Calculations on the (10-10) surface of NiFe (space group R-3m) (5.7 Å film) with DFT-LDA yield a total magnetic moment per atom of 1.67 μB per atom.
With DFT (PBE), we obtain for B2 CoFe (space group No. 221) an a-axis lattice constant of 2.848 angstrom. As measured, it has a = 2.86 Å (wairauite).